| crystal | case | functional | remark | energy of the hydroxyl pair with respect to the undissociated molecule [eV] |
|---|---|---|---|---|
| one added water molecule (whole or as two hydroxyls) in amorphous In-Zn oxide (In:Zn = 2:1) | mean over sites beside voids | HSE06 (relaxed in HSE06) | a learned potential made the glass; not checked against measurements, and a related check on crystals missed | -0.63 |